Calculated properties

We ran r²SCAN+rVV10 on an N atom (in C10H25HfN2O; bonded to 2 C and Hf; one of 2 alike) of the adsorbed product of the step O-Hf(NEtMe)3* + tBuOH → O-Hf(NEtMe)2(OtBu)* + HNEtMe (earlier: Hf(NEtMe)4 binds at O-H and loses NEtMe as HNEtMe) on (101) surface of α-cristobalite SiO₂ with a single-silanol density of 4.9 nm⁻² (coverage 0.61 per nm²) (remark: the product may have lower forms) and found that its distance from N to its nearest bonded C neighbour is 1.44 Å, its longest N–C bond length is 1.46 Å, its d_N-Hf is 2.02 Å and its z − z(top heavy atom of the adsorbate-free surface) is 2.7 Å.
When an N atom (in C2H5N; bonded to 2 C, and to 2 Mo of the surface) of the adsorbed product of the step NMe2* → MeN=CH2* + H* (earlier: NMe2 is adsorbed alone) on bare Mo(110) surface (coverage 0.89 per nm²) is calculated with r²SCAN+rVV10 (remark: the product may have lower forms), the distance from N to its nearest bonded C neighbour is 1.45 Å, the longest N–C bond length is 1.46 Å, the shortest adsorbate–surface N–Mo distance is 2.10 Å, the longest adsorbate–surface N–Mo bond is 2.20 Å and the z − z(top heavy atom of the adsorbate-free surface) is 1.7 Å.
When an N atom (in C8H21HfN2O; bonded to 2 C and Hf) of the adsorbed product of the step O-Hf(NEt2)3* + H2O → O-Hf(NEt2)2(OH)* + HNEt2 (earlier: Hf(NEt2)4 binds at O-H and loses NEt2 as HNEt2) on monoclinic HfO₂(1̄11) hydroxylated to 2.3 bridged and 2.3 terminal OH groups/nm² (coverage 0.76 per nm²) is calculated with r²SCAN+rVV10 (remark: the product may have lower forms), the distance from N to its nearest bonded C neighbour is 1.45 Å, the longest N–C bond length is 1.46 Å, the d_N-Hf is 2.05 Å and the z − z(top heavy atom of the adsorbate-free surface) is 2.8 Å.
We ran r²SCAN+rVV10 on an N atom (bonded to 2 C and In, and to In of the surface) of intact adsorbed In(NMe2)3 on bare amorphous InGaZnO₄ substrate (coverage 0.86 per nm²) (remark: one small patch, and a learned potential made the glass) and found that its distance from N to its nearest bonded C neighbour is 1.46 Å, its longest N–C bond length is 1.47 Å, its d_N-In is 2.31 Å, its distance from adsorbate N to the bonded surface In atom is 2.26 Å and its z − z(top heavy atom of the adsorbate-free surface) is 0.9 Å.
We ran r²SCAN+rVV10 on an N atom (bonded to 2 C and Ti) of intact adsorbed Ti(NMe2)4 on bare Ir(111) (coverage 0.98 per nm²) and found that its distance from N to its nearest bonded C neighbour is 1.44 Å, its longest N–C bond length is 1.45 Å, its d_N-Ti is 1.99 Å and its z − z(top heavy atom of the adsorbate-free surface) is 4.5 Å.
When an N atom (bonded to 2 C, and to Si of the surface) of intact adsorbed pyridine on bare (0001) face of beta-Si₃N₄ (coverage 0.67 per nm²) is calculated with r²SCAN+rVV10 (remark: the surface is metastable, as it has a lower form), the distance from N to its nearest bonded C neighbour is 1.44 Å, the longest N–C bond length is 1.48 Å, the distance from adsorbate N to the bonded surface Si atom is 1.75 Å and the z − z(top heavy atom of the adsorbate-free surface) is 0.9 Å.
When an N atom (bonded to 2 C and Si) of intact adsorbed SiH(NMe2)3 on bare (100)-oriented silicon surface with asymmetric dimers in a primitive (2×2) pattern (coverage 0.85 per nm²) is calculated with r²SCAN+rVV10 (remark: at best metastable, as a reacted form is lower), the distance from N to its nearest bonded C neighbour is 1.45 Å, the longest N–C bond length is 1.46 Å, the d_N-Si is 1.70 Å and the z − z(top heavy atom of the adsorbate-free surface) is 3.7 Å.
We ran r²SCAN+rVV10 on an N atom (in C2H6N; bonded to 2 C, and to 2 Rh of the surface) of reacted Ta(NMe2)5 (split into C8H24N4Ta (on Rh) and C2H6N (on Rh)) on bare Rh(111) surface (coverage 1.01 per nm²) (remark: other products may be lower) and found that its distance from N to its nearest bonded C neighbour is 1.46 Å, its longest N–C bond length is 1.47 Å, its shortest adsorbate–surface N–Rh distance is 2.07 Å, its longest adsorbate–surface N–Rh bond is 2.15 Å and its z − z(top heavy atom of the adsorbate-free surface) is 1.8 Å.